Calculated properties

Task: estimate the DFT (PBEsol) result for monoclinic Ga2ScAlO6 in C2/m, #12.
Answer: effective mass of electrons 0.34 mₑ

Task: estimate the r2SCAN+D3(BJ) result for triclinic C16H22Br6F2As2Sn in P-1, #2.
Answer: effective mass of electrons 1.78 mₑ

Q: What does SCAN give for Au2SiSe3 in Cmc21?
A: The effective mass of electrons is 0.42 mₑ.

Task: estimate the LDA (VWN) result for cubic TiPdPb in F-43m, #216.
Answer: effective mass of electrons 0.89 mₑ

Task: estimate the DFT-LDA result for tetragonal carbon disulfide in P42/mnm, #136.
Answer: effective mass of electrons 1.45 mₑ

Task: estimate the rev-vdW-DF2 result for MgSn2Zn3O6 in P4mm.
Answer: effective mass of electrons 0.30 mₑ

Q: What does TASK give for monoclinic Cd2HfZrN4 in P2/m, #10 (remark: doubtful)?
A: The effective mass of electrons is 0.82 mₑ.

Task: estimate the rSCAN result for trigonal RbAgPtF6 in P312, #149 (remark: doubtful).
Answer: effective mass of electrons 5.39 mₑ

Q: What does HSE06+D3 give for AgC6F5 in Cmcm?
A: The effective mass of electrons is 1.47 mₑ.

Task: estimate the r2SCAN meta-GGA result for orthorhombic Pb2SnS3 in Amm2, #38.
Answer: effective mass of electrons 0.26 mₑ

Q: What does HSE06 hybrid DFT give for triclinic copper metavanadate in P-1, #2 (+1% uniaxial strain along [001]) (remark: doubtful)?
A: The effective mass of electrons is 2.35 mₑ.

Q: What does BEEF-vdW give for triclinic decane in P-1, #2 (at 1 GPa) (remark: doubtful)?
A: The effective mass of electrons is 0.89 mₑ.

Q: What does DFT (PBEsol) give for monoclinic Sr2Bi2O2S3 in C2/m, #12?
A: The effective mass of electrons is 0.40 mₑ.

Task: estimate the mTASK result for AgCuCdSiTe4 in I-4.
Answer: effective mass of electrons 0.14 mₑ

Task: estimate the DFT (PBEsol) result for tetragonal Ge9C in I-4, #82.
Answer: effective mass of electrons 0.02 mₑ

Q: What does r2SCAN meta-GGA give for cubic VCoGe in F-43m, #216?
A: The effective mass of electrons is 0.43 mₑ.